We ran r2SCAN+rVV10 on Al1 Cs6 Sb3 (P2_1/m) and found that its heat capacity per unit mass at constant volume and 298 K is 0.205 J/(g K). When cubic potassium antimonide is calculated with r2SCAN+rVV10 (remark: without LO-TO splitting), the maximum zone-center phonon frequency (no LO-TO splitting) is 121 cm-1. When Mg2ZnP2 (P3m1) is calculated with r²SCAN, the Kurtz–Perry effective second-harmonic generation coefficient dKP is 12.8 pm/V, the maximum SHG coefficient d for parallel pump and harmonic polarizations is 24.5 pm/V and the Miller's rule coefficient Δ is 0.022 pm/V. When NaCu(SO4)F (C2/c) is calculated with HSE, the ε∞ is 2.56, the n is 1.60, the birefringence is 0.094, the R (below Eg) is 0.053 and the electronic polarizability is 7.60 Å³ per formula unit.